Calculated properties

Within r²SCAN+rVV10, RbAgHgCl5 (C2/c) is found to have an average QTAIM atomic volume of Rb of 29.1 Å^3, an average QTAIM atomic volume of Ag of 17.0 Å^3, an average QTAIM atomic volume of Hg of 22.8 Å^3 and an average QTAIM atomic volume of Cl of 30.7 Å^3.